According to HSE06 on r2SCAN geometries, an In atom (bonded to 4 O; to 5 O without the defect; 2.46 Å from the defect) at an O vacancy holding one H (charge -1; as H on metal; the missing O was bonded to 3 In and 1 Zn; nearest metals In at 1.7 Å, In at 2.1 Å, In at 2.5 Å, In at 2.7 Å and Zn at 3.7 Å) in amorphous indium gallium zinc oxide with an atomic ratio of In:Ga:Zn = 3:1:2 (remark: such values missed their lab check, which had only other elements; a learned potential made the glass; it may ionize in a larger cell; metals trap two of the electrons, and in HSE06 such forms are almost never as stable as charge +1) has a C_Q(¹¹⁵In) of -311 MHz.